DFT results

| Compound | Symmetry | Case | Method | Remark | Result |
|---|---|---|---|---|---|
| amorphous SiO2 with 4.1 OH per nm² | - | reaction O-H* + Ru(EtCp)2 → O-Ru(EtCp)* + EtCpH (Ru(EtCp)2 = bis(ethylcyclopentadienyl)ruthenium) at a full inhibitor layer of dichlorodimethylsilane (bound by SiMe2Cl2 + H* → SiC2H6Cl* + HCl; 2.8 per nm²), 1.45 nm² cell | r2SCAN+rVV10 | one patch of a glass that a learned potential made; the slab has a lower form | QTAIM charge of the reacting O atom at the transition state -1.56 e; QTAIM charge of the reacting H atom at the transition state 0.21 e; QTAIM charge of the reacting Ru atom at the transition state 0.79 e; QTAIM charge of the reacting C atom at the transition state -0.10 e |
| Mg3Au | P6_3/mmc | r2SCAN-optimized geometry | r2SCAN + Boltzmann transport with a constant mean free path | this method missed its lab check | normal Hall coefficient at 295 K (low field along a, negative for n-type conduction) 3.18 ×10⁻¹⁰ m³/C; ordinary Hall coefficient R0 in the low-field limit (T = 295 K, H ∥ c, negative for electrons) 1.48 ×10⁻¹⁰ m³/C; direction-averaged ordinary low-field Hall coefficient RH at 295 K (negative for electrons) 2.61 ×10⁻¹⁰ m³/C |
| wurtzite-structure GaN with an overall cation-site Sc fraction of 16.7% and the dopants placed only in every other basal plane | - | Ga40Sc8N48 cell at its equilibrium lattice parameters | GGA-PBEsol | the same calculation in r2SCAN+rVV10 missed its lab check | high-frequency dielectric constant perpendicular to the c axis 6.10; ε∞ (E ∥ c) 6.22 |
| isolated neutral Nb–Re atom pair | - | spin treatment: unrestricted, state: lowest found | scalar-relativistic r2SCAN | - | mean-square total spin ⟨S²⟩ at a distance of 1.4 Å 0.24; mean-square total spin ⟨S²⟩ at a distance of 1.5 Å 0.14; mean-square total spin ⟨S²⟩ at a distance of 1.6 Å 0.00; mean-square total spin ⟨S²⟩ at a distance of 1.8 Å 0.00; mean-square total spin ⟨S²⟩ at a distance of 2 Å 1.18 |
| single F-for-O substitution in an amorphous oxide with cation composition In:Ga:Zn = 3:1:2 | - | at the position of a host O atom formerly bound to In (2.09 Å), In (2.10 Å) and In (2.15 Å) | DD-PBE0 | a learned potential made the glass; not checked against measurements; one site in one model | energy change on filling the oxygen vacancy from ½F2 (charge 0 before and +1 after, Fermi level at the conduction band edge, negative if favourable) -4.18 eV; energy change on filling the oxygen vacancy from ½F2 (charge +2 before and +1 after, Fermi level at the conduction band edge, negative if favourable) -4.03 eV |
| Ru | P63/mmc | jump of one solute Ti atom into a neighboring Ru vacancy, 2.64 Å jump with fractional vector 0.33, 0.67, 0.5 | RPBE + a wind-force scattering model | the same calculation in r2SCAN missed its lab check; its sign is often wrong in transition metals | electron-wind parameter K = ρZ_wind for I ∥ jump vector, counted negative when the wind drives the atom along the electron flow 83 μΩ·cm |
| zero-bias junction of FE Hf0.5Zr0.5O2(001) (Pca2_1) with Ti-terminated TiN(111) on both sides | - | 8 cation planes thick, ordered alloy, rock-salt TiN strained to fit the film, abrupt single-domain model, polarization counted from cubic fluorite, with Ti in place of all the outermost cations at its top interface, at the bottom electrode | RPBE on r2SCAN+rVV10 geometries | the same calculation in r2SCAN+rVV10 missed its lab check; sensitive to spin; includes any change in the interface's bonding | Φn(P away from electrode) − Φn(P toward electrode) 0.38 eV |
| Mo(110), with half a layer of O in threefold hollows (2×1) | - | C atom (bonded to 2 O and C) of intact adsorbed tBuCOOH, coverage 0.89 per nm² | RPBE ΔSCF on r2SCAN+rVV10 geometries | not checked against measurements | core-level C 1s binding-energy shift (relative to C bonded to 2 O and C in gaseous tBuCOOH, after adding the adsorbate-free surface's work function) -2.09 eV |